Simulation summary

amorphous In-Ga oxide (In:Ga = 2:1), In atom (with a share of the trapped electrons; neighbours O at 2.15, 2.26 and 2.31 Å; nearest metal Ga at 2.86 Å; 1.5 Å from the defect) at an O vacancy (charge 0; the missing O was bonded to 1 In and 2 Ga; nearest metals In at 1.5 Å, Ga at 1.9 Å, In at 3.2 Å, Ga at 3.2 Å and Ga at 3.4 Å)
functional: r²SCAN ΔSCF
remark: not checked against measurements; a learned potential made the glass; includes a lasting rearrangement of the glass
In 3d core-level shift (CLS) from the mean In binding energy in the pristine film: -0.17 eV

InGaZnO4 (amorphous, quench rate = 3 K/ps), In atom (neighbours O at 2.04, 2.08, 2.10 and 2.12 Å; nearest metal Zn at 3.16 Å; 3.95 Å from the defect) at an O vacancy (charge +2; the missing O was bonded to 3 Ga; nearest metals Ga at 1.6 Å, Ga at 2.1 Å, Ga at 2.7 Å, Ga at 2.7 Å and In at 3.2 Å)
functional: r²SCAN ΔSCF
remark: not checked against measurements; a learned potential made the glass; includes a lasting rearrangement of the glass; without the cell's charged background, about 0.2 eV higher per unit of positive charge
In 3d core-level shift (CLS) from the mean In binding energy in the pristine film: 0.30 eV